MACE-MPA-0 (machine-learned potential) gives NaCa₂LaTi₄O₁₂ (P4̄2m) (+1.6% biaxial strain in the (100) plane) a volume of 12 Å³ per atom.
Experimentally, Sb2Se1.5Te1.5 (alloy) has an optical gap of 0.09 eV (optical properties). PBEsol0 predicts that Sb₄Se₃Te₃ (Pm) has a calculated band gap of 1.3 eV.